Calculated properties

compound, case, method, remark, result
"a 2-atom W cluster on Ge(100)-(2×1), with one H on each dimer atom", "lowest form found, including any reaction with the surface", rev-vdW-DF2, "the same calculation in r2SCAN+rVV10 missed its lab check; an atom lies within the surface; includes the cost of raising sunken adatoms to the surface; it reacts with the surface, and a lower structure may well be missing", E_b = [n E_adatom/slab − E_cluster/slab − (n − 1) E_slab]/n 0.41 eV
3-atom W nanocluster on the (101) face of α-cristobalite SiO2 carrying 2.4 Me3SiO groups/nm² and 2.4 OH groups/nm², "most favorable adsorption geometry found, cluster unreacted with the surface", rev-vdW-DF2, the same calculation in r2SCAN+rVV10 missed its lab check; may include a change of the surface itself; an atom lies within the surface; rests on an intact structure that is metastable against reacting with the surface, "E_b = [n E_adatom/slab − E_cluster/slab − (n − 1) E_slab]/n 3.55 eV; detachment energy of one atom to an isolated adatom 5.14 eV; excess energy per atom relative to the bulk metal 4.70 eV; cohesive energy per atom of the adsorbed cluster, including its bonding to the surface, vs. free atoms (positive = bound) 4.03 eV"
"Pt cluster with 5 atoms on θ-TaN(0001), the next N sites being fully occupied by NH", "most favorable adsorption geometry found, cluster unreacted with the surface", RPBE, "the same calculation in r2SCAN+rVV10 missed its lab check; another search's cluster is lower in this method; a larger cell may hold a lower, longer shape; rests on an intact structure that is metastable against reacting with the surface; an idealized termination", "E_b = [n E_adatom/slab − E_cluster/slab − (n − 1) E_slab]/n 1.79 eV; detachment energy of one atom to an isolated adatom 3.04 eV; excess energy per atom relative to the bulk metal 1.88 eV; cohesive energy per atom of the adsorbed cluster, including its bonding to the surface, vs. free atoms (positive = bound) 2.95 eV; E_frag (3 + 2 atoms, fragments adsorbed) 2.32 eV"
3-atom Ni nucleus on a Pt(111) substrate, "most favorable adsorption geometry found, cluster unreacted with the surface", RPBE, the same calculation in r2SCAN+rVV10 missed its lab check, "E_b = [n E_adatom/slab − E_cluster/slab − (n − 1) E_slab]/n 0.16 eV; detachment energy of one atom to an isolated adatom 0.41 eV; excess energy per atom relative to the bulk metal 0.58 eV; cohesive energy per atom of the adsorbed cluster, including its bonding to the surface, vs. free atoms (positive = bound) 3.56 eV"
TiC(100)-supported Al_2 cluster (bare support), "most favorable adsorption geometry found, cluster unreacted with the surface", RPBE, the same calculation in r2SCAN+rVV10 missed its lab check, "E_b = [n E_adatom/slab − E_cluster/slab − (n − 1) E_slab]/n 0.18 eV; detachment energy of one atom to an isolated adatom 0.35 eV; excess energy per atom relative to the bulk metal 0.72 eV; cohesive energy per atom of the adsorbed cluster, including its bonding to the surface, vs. free atoms (positive = bound) 2.44 eV"
ZrN(100)-supported Mn_4 cluster (bare support), "most favorable adsorption geometry found, cluster unreacted with the surface", r²SCAN+rVV10, this method missed its lab check, "E_b = [n E_adatom/slab − E_cluster/slab − (n − 1) E_slab]/n 0.58 eV; detachment energy of one atom to an isolated adatom 1.24 eV; cohesive energy per atom of the adsorbed cluster, including its bonding to the surface, vs. free atoms (positive = bound) 2.71 eV; E_frag (2 + 2 atoms, fragments adsorbed) 1.23 eV"
a 3-atom Zn cluster on Al(111), "lowest form found, unreacted with the surface", RPBE, the same calculation in r2SCAN+rVV10 missed its lab check, "E_b = [n E_adatom/slab − E_cluster/slab − (n − 1) E_slab]/n 0.16 eV; detachment energy of one atom to an isolated adatom 0.30 eV; excess energy per atom relative to the bulk metal 0.16 eV; cohesive energy per atom of the adsorbed cluster, including its bonding to the surface, vs. free atoms (positive = bound) 0.58 eV"
"ZnO(10-10)-supported Rh_4 (clean surface, wurtzite phase)", "most favorable adsorption geometry found, cluster unreacted with the surface", HSE06+D3(BJ)//r²SCAN+rVV10, the same calculation in r2SCAN+rVV10 missed its lab check; the intact adatom is only metastable; its magnetic state differs between methods, E_b = [n E_adatom/slab − E_cluster/slab − (n − 1) E_slab]/n 1.08 eV
RuAl(110)-supported Bi_4 cluster (bare support), "most favorable adsorption geometry found, cluster unreacted with the surface", DFT (PBEsol), the same calculation in r2SCAN+rVV10 missed its lab check, "E_b = [n E_adatom/slab − E_cluster/slab − (n − 1) E_slab]/n 0.10 eV; detachment energy of one atom to an isolated adatom 0.23 eV; cohesive energy per atom of the adsorbed cluster, including its bonding to the surface, vs. free atoms (positive = bound) 4.30 eV; E_frag (2 + 2 atoms, fragments adsorbed) 0.18 eV"
2-atom titanium nucleus on the clean monoclinic HfO2(-111) surface, "most favorable adsorption geometry found, cluster unreacted with the surface", HSE06+D3(BJ)//r²SCAN+rVV10, the same calculation in r2SCAN+rVV10 missed its lab check; rests on an intact structure that is metastable against reacting with the surface, "E_b = [n E_adatom/slab − E_cluster/slab − (n − 1) E_slab]/n 0.42 eV; detachment energy of one atom to an isolated adatom 0.85 eV; cohesive energy per atom of the adsorbed cluster, including its bonding to the surface, vs. free atoms (positive = bound) 3.07 eV"
6-atom Fe cluster on single-layer hexagonal BN, "most favorable adsorption geometry found, cluster unreacted with the surface", r²SCAN+rVV10, this method missed its lab check, "E_b = [n E_adatom/slab − E_cluster/slab − (n − 1) E_slab]/n 2.18 eV; detachment energy of one atom to an isolated adatom 3.17 eV; excess energy per atom relative to the bulk metal 2.32 eV; cohesive energy per atom of the adsorbed cluster, including its bonding to the surface, vs. free atoms (positive = bound) 2.57 eV; E_frag (4 + 2 atoms, fragments adsorbed) 4.55 eV; E_frag (3 + 3 atoms, fragments adsorbed) 4.98 eV"
InP(110)-supported Fe_2 cluster (bare support), "lowest-energy configuration found, surface reaction allowed", DFT (PBEsol), "the same calculation in r2SCAN+rVV10 missed its lab check; an atom lies within the surface; the lowest form lies wholly beneath the top layer; it reacts with the surface, and a lower structure may well be missing", "E_b = [n E_adatom/slab − E_cluster/slab − (n − 1) E_slab]/n 0.32 eV; excess energy per atom relative to the bulk metal 1.04 eV; cohesive energy per atom of the adsorbed cluster, including its bonding to the surface, vs. free atoms (positive = bound) 4.62 eV"
a 5-atom Zn cluster on β-Si3N4(10-10) with 4.5 NH2 and 4.5 NH per nm², "lowest form found, unreacted with the surface", DFT (PBEsol), the same calculation in r2SCAN+rVV10 missed its lab check, "E_b = [n E_adatom/slab − E_cluster/slab − (n − 1) E_slab]/n 0.48 eV; excess energy per atom relative to the bulk metal 0.99 eV; cohesive energy per atom of the adsorbed cluster, including its bonding to the surface, vs. free atoms (positive = bound) 0.59 eV; E_frag (3 + 2 atoms, fragments adsorbed) 1.37 eV"
"6-atom Sb cluster on hydroxylated α-Al2O3(0001), with 15.3 bridging OH per nm²", "most favorable adsorption geometry found, cluster unreacted with the surface", r²SCAN+rVV10, this method missed its lab check, "E_b = [n E_adatom/slab − E_cluster/slab − (n − 1) E_slab]/n 1.91 eV; detachment energy of one atom to an isolated adatom 2.36 eV; cohesive energy per atom of the adsorbed cluster, including its bonding to the surface, vs. free atoms (positive = bound) 2.36 eV; E_frag (4 + 2 atoms, fragments adsorbed) 1.04 eV; E_frag (3 + 3 atoms, fragments adsorbed) 1.84 eV"
In_6 cluster on monolayer MoSe2, "most favorable adsorption geometry found, cluster unreacted with the surface", HSE06+D3(BJ)//r²SCAN+rVV10, "the same calculation in r2SCAN+rVV10 missed its lab check; a larger cell may hold a lower, longer shape", "E_b = [n E_adatom/slab − E_cluster/slab − (n − 1) E_slab]/n 0.43 eV; cohesive energy per atom of the adsorbed cluster, including its bonding to the surface, vs. free atoms (positive = bound) 1.96 eV; E_frag (4 + 2 atoms, fragments adsorbed) 1.19 eV"
"3-atom titanium cluster on oxygen-covered W(110) (1/2 monolayer, three-fold hollows, 2×1)", "lowest-energy configuration found, surface reaction allowed", r²SCAN+rVV10, "this method missed its lab check; may include a change of the surface itself; it reacts with the surface, and a lower structure may well be missing", "E_b = [n E_adatom/slab − E_cluster/slab − (n − 1) E_slab]/n 0.91 eV; excess energy per atom relative to the bulk metal -1.12 eV; cohesive energy per atom of the adsorbed cluster, including its bonding to the surface, vs. free atoms (positive = bound) 5.99 eV"